DFT results

At the HSE06 hybrid DFT level, the (010) facet of Rb2TiBr4I2 (#12) (3.7 Å film) shows a CBM depth below vacuum of 4.18 eV.

At the PET-OMat-S (machine-learned potential) level, the (10-10) facet of Y3AgAl3Ge2 (#189) (12.1 Å film) shows a surface energy of 1.01 J/m^2.

At the r2SCAN meta-GGA level, BaCo2Ga5 (Immm) shows an E_form of -0.30 eV/atom.

According to HSE06 hybrid DFT, Al substituting for Zn (4-fold site) in CrZnSF5 (P1) (1 in 4) has a substitutional energy of -3.65 eV.

According to rev-vdW-DF2, the (100) surface of FePd2Ni6 (C2/m) (10.2 Å film) has a WF of 4.82 eV.

According to r2SCAN meta-GGA, a neutral vacancy on the nickel sublattice (VNi) (site 2 of 4) in Ca3LaNi8 (#160) (36-atom cell, from the pure elements) has an E_f of 1.44 eV.

At the MACE-MPA-0 (machine-learned potential) level, Ti2VMoC4 (#160) shows a cell volume per atom of 9.9 Å^3/atom.

According to r2SCAN meta-GGA, Al substituting for Pt in RhPtSi (F-43m) (1 in 8) has a mean density of states in a window of roughly ±0.4 eV centred on EF of 0.242 states/eV per atom.

At the MS1 level, the (100) facet of InAu3Sn (#59) (5.5 Å film) shows a WF of 4.46 eV.

According to r2SCAN meta-GGA, a neutral vacancy on the hafnium sublattice (VHf) (site 1 of 3) in MgHf3Pd4 (#123) (32-atom cell) has an average outward movement of the atoms coordinating the defect site of 0.264 Å and a max. displacement of host atoms of 0.286 Å.

At the HISS level, the (110) facet of La2AgCu (#123) (13.1 Å film) shows a mean density of states in a window of roughly ±0.2 eV centred on EF of 0.778 states/eV per atom.

According to r2SCAN meta-GGA, the (100) facet of BaIrSnGe (#129) (6.3 Å film) has an average nearest-neighbor distance of 2.761 Å, a distance between the top and bottom atomic planes of the slab of 5.501 Å and a shortest nearest-neighbor distance of 2.408 Å.

According to HSE06 hybrid DFT, a titanium substitutional on zirconium (TiZr) in Zr3Zn3N (#227) (1 in 12) has a mean density of states in a window of roughly ±0.4 eV centred on EF of 0.533 states/eV per atom.

At the HLE17 level, Ba4As2Se (Fd-3m) (remark: doubtful) shows a hole eff. mass (directional harmonic avg.) of 2.432 m0.

At the MACE-MPA-0+D3(BJ) (machine-learned potential) level, the (100) facet of Sr4BiTe2Br (#139) (6.6 Å film) shows a surface energy of 0.45 J/m^2.

According to HSE06 hybrid DFT, the (11-20) facet of In2CuAu3Sn3 (#156) (9.2 Å film) has a calculated Eg of 0.00 eV.

According to rev-vdW-DF2, BiSbSe2Te (#160) has an E_form of -0.25 eV/atom.

According to DFT-LDA, a film, in (001) orientation, of Ir2Rh (about 11 Å thick) has a WF of 5.68 eV.

According to MS-B86bl, the (001) facet of MnAlSi (#129) (11.4 Å film) has a WF of 4.69 eV.

At the HSE06+D3(BJ) level, TaW3S7Se (#8) shows a mean density of states in a window of roughly ±0.4 eV centred on EF of 0.189 states/eV per atom.

According to r2SCAN meta-GGA, CsVSe2 (#15) has a calculated Eg of 0.23 eV.

At the r2SCAN meta-GGA level, Mn substituting for Sb in CuSbSe (P213) (1 in 8) shows a mean density of states in a window of roughly ±0.4 eV centred on EF of 0.378 states/eV per atom, a spin polarization ratio near the Fermi energy of -1.76 %, a total spin moment ms of the cell of 4.812 Bohr magnetons and a largest local spin magnetic moment μ_spin of 4.496 Bohr magnetons.

At the PBEsol+DMFT level, the (0001) facet of triiron aluminide (Fe3Al) (#194) (10.3 Å film) shows a max. long-lived d moment (PM state) of 2.013 Bohr magnetons and a largest unscreened (instantaneous) d-shell local moment of 2.463 Bohr magnetons.

According to rMS-RPBEl, the (10-10) surface of La6AlSb2 (P-62m) (22.0 Å film) has a WF of 2.56 eV.